Simulation summary

When PbSi$_4$C$_5$ (space group No. 82) is calculated with HSE06 (remark: doubtful: it includes the strain energy of another functional's geometry), the ΔH$_f$ is 0.11 eV per atom. When GaAl$_3$AsSb$_3$ (space group No. 160) is calculated with r²SCAN+D4+SOC (remark: doubtful: it includes the strain energy of another functional's geometry), the ΔH$_f$ is -0.29 eV per atom. When Hf$_4$AsGaN$_2$ (space group No. 187) is calculated with PBEsol, the ΔH$_f$ is -1.29 eV per atom. We ran vdW-DF-cx on InAl$_5$P$_3$N$_3$ (space group No. 156) and found that its ΔH$_f$ is -0.64 eV per atom. We ran SevenNet-0 (machine-learned potential) on PdIn$_2$ (space group No. 140) and found that its ΔH$_f$ is -0.42 eV per atom. When MgY$_2$O$_4$ (space group No. 74) is calculated with BEEF-vdW, the ΔH$_f$ is -3.31 eV per atom. When In4Al3As2P5 (space group R3m) is calculated with r2SCAN, the ΔH$_f$ is -0.49 eV per atom. When Sc3GaO (space group Pm-3m) is calculated with HSE06 (remark: doubtful: it includes the strain energy of another functional's geometry), the ΔH$_f$ is -1.57 eV per atom.